First-principles data

Formula & Space group & Functional & Result \\
\hline
C4 Gd1 Mo4 & I4/m & r2SCAN meta-GGA & maximum local magnetic moment 6.95 μB; magnetic polarization J 0.70 T; modulus of the electron spin polarization P(EF) 1 %; magnetic energy difference ΔE = E_other − EFM (lowest-energy other order) 1 meV per magnetic atom \\
Ag4 K3 O8 & Cmmm & r2SCAN meta-GGA & maximum local magnetic moment 0.10 μB; magnetic polarization J 0.05 T; modulus of the electron spin polarization P(EF) 97 %; magnetic energy difference ΔE = E_other − EFM (lowest-energy other order) 5 meV per magnetic atom \\
Fe2 Li3 O5 & C2/m & r2SCAN+U & maximum local magnetic moment 3.94 μB; magnetic polarization J 0.00 T; magnetic energy difference ΔE = E_other − EFM (lowest-energy other order) -12 meV per magnetic atom \\
Rh2VIn & Fm-3m & DFT (PBE) & maximum local magnetic moment 1.31 μB; magnetic polarization J 0.34 T; modulus of the electron spin polarization P(EF) 78 %; magnetic energy difference ΔE = E_other − EFM (lowest-energy other order) 17.3 meV per magnetic atom \\